Calculations on ZrTi2Co3Cu6 (space group Fmmm) with LDA (remark: doubtful: it includes the strain energy of another functional's geometry) yield an energy of mixing ΔE_mix (reference states: ZrCoCu₂ and TiCoCu₂, both in space group I4/mmm) of 9.000 meV atom⁻¹.

With MS1, we obtain for the (110) surface plane of Ti₂Pd₂InBi (space group I4̄2d) (4.4-Å-thick slab) a vacuum work function of 4.00 eV.

With HLE16, we obtain for Cl substituting for S in a sheet of SrS2O6 (25% Cl) (remark: doubtful) an E_vac − E_VBM of 8.83 eV.

With MS1, we obtain for a neutral indium antisite on the palladium site (In_Pd) (site 1 of 2) in Pd₃Au₁₂In (space group P4/mmm) (32-atom simulation cell) an average DOS within approximately ±0.4 eV of the Fermi level of 0.353 states/eV per atom.

Calculations on the (100) surface plane of ZrCuSi₂ (space group P4/nmm) (3.7-Å-thick slab) with PBEsol yield a surface energy σ of 1.92 J/m².

With r2SCAN+D3(BJ)-ATM, we obtain for a silicon substitutional on bismuth (Si_Bi) (next to 3 Bi) in Bi₃Te₂S (space group P3̄m1) (1 of 18 replaced) (remark: doubtful: it includes the strain energy of another functional's geometry) an energy of substitution of 1.23 eV.

With LDA, we obtain for the (010) surface plane of RbK₂Cl₃ (space group Immm) (9.5-Å-thick slab) a conduction band minimum below the vacuum level of 1.66 eV.

Calculations on a neutral interstitial nitrogen atom (Nᵢ) in Hf₃B₂Bi (space group P6₃/mmc) (36-atom simulation cell) with HSE06 yield an average DOS within approximately ±0.4 eV of the Fermi level of 0.296 states/eV per atom.

Calculations on the (10-10) surface of Cr2Al (space group P-3m1) (10.5 Å film) with PBEsol yield a magnetic moment per atom of 0.34 Bohr magnetons per atom.

With r2SCAN, we obtain for a lutetium substitutional on tin (Lu_Sn) in tin disulfide (space group I4₁/amd) (1 of 8 replaced) an energy of substitution of -2.79 eV.

Calculations on Ti3Cu2Pb3 (space group P-62m) with HISS yield a volume of 18.7 Å^3/atom.

With LDA, we obtain for Sn₂PtSe₆ (space group R3̄) (remark: doubtful: it relaxed to a cell whose proportions differ from the given one's by over 8%) a ΔE_f of -0.40 eV atom⁻¹.